DFT results

Crystal & Space group & Theory & Density of states effective mass for electrons [m0] & Effective conduction band density of states (300 K) [cm⁻³] & Energy offset of the second conduction band from the first [eV] & Hole effective mass m$_{p}$* [m0] & Hole DOS mass m$_{dh}$ [m0] & Effective density of states in the valence band at 300 K [cm⁻³] \\
\hline
InNa$_{3}$F$_{6}$ & No. 148 & r2SCAN & 0.62 & 1.2e+19 & 4.70 & 18 & 28 & 3.8e+21 \\